Crystal, Space group, System, Method, Calculated energy gap [eV], observed
A15 V₃Ir, #223, "(111) plane strained biaxially by +3.6%, remaining dimensions unchanged", hybrid DFT (HSE06), 0.00, "unstrained V3Ir (A15, Pm-3n): band gap = 0 eV (a metal, no gap)"
calcium bismuth iodide (Ca₂BiI), #166, -, GW (G₀W₀@r²SCAN), 1.97, -
intermetallic NbAl, #63, -, DFT (LDA), 0.00, -
Zr₂PbGeS₆Se₂, #8, -, TASK, 1.05, -
CsCu4P3, R-3m, -, HSE03, 0.00, -
Zn₂OS, #122, -, DFT (PBEsol), 1.17, ZnO0.5S0.5 (alloy): band gap = 2.6 eV (films by pulsed laser deposition and ALD)
VTaP2, P-3m1, on the lattice of VWP2, HSEsol, 0.00, -
Cu2ZnSnS3Se, P1, +1% uniaxial strain along [010], r²SCANh, 1.01, -
Tl₄Au₄Se₂TeS, #44, -, DFT (PBEsol), 0.35, -
BaBe₂PAs, #107, -, HSEsol, 0.65, -
intermetallic PdNiSn, #129, -, hybrid DFT (HSE06), 0.00, -
HfZr₂Ti₃Nb₃Pd₃, #35, -, hybrid DFT (HSE06), 0.00, -
magnesium lead tin selenide (MgPb₃SnSe₅), #160, in the unit cell of MgPb₃SnS₅, DFT (LDA), 0.00, -
scandium gallium fluoride (ScGaF₆), #225, in the unit cell of ScAlF₆, DD-r²SCANH, 13.47, -
lead tin telluride (Pb₄SnTe₅), #166, -, HSEsol, 0.92, "Pb0.8Sn0.2Te (alloy, Fm-3m): band gap = 0.21 eV (300 K, p-type, near-surface region, from extrapolation of capacitance curve, electrolyte capacitance-voltage)"
MnAl2, P4/mmm, -, r²SCAN+SOC, 0.00, -